Formula & Case & Functional & Remark & Defect-induced C 1s BE shift without final-state effects (mean of 2 atoms 3.4 Å from the defect center) [eV] \\
\hline
(11$\bar{2}$0) 4H-SiC with a nitrided SiO$_2$ dielectric & interstitial H (charge +1; 1.9 Å into the 4H-SiC from the interface; nearest its centre are H at 0.0 Å, N at 1.0 Å and Si at 2.0 Å) in a stack & PBEsol on HSE06 geometries & atoms' shifts narrowly missed their lab check; one small model of the interface & 0.57 \\